Simulation summary

We ran AM05 on GaBAsSb (Pmm2) (remark: doubtful) and found that its mean density of states in a window of roughly ±0.2 eV centred on E_F is 0.043 states/eV per atom. We ran PBE on In3Ga (Cmmm, no. 65) ((100)-plane biaxial strain: -4.5%, cell clamped out of plane) and found that its mean density of states in a window of roughly ±0.2 eV centred on E_F is 0.392 states/eV per atom. When TiPdGe2 (Pmn21, no. 31) is calculated with LDA, the mean density of states in a window of roughly ±0.2 eV centred on E_F is 0.355 states/eV per atom. When WAlB3 (Cm, no. 8) is calculated with PBE, the mean density of states in a window of roughly ±0.2 eV centred on E_F is 0.094 states/eV per atom.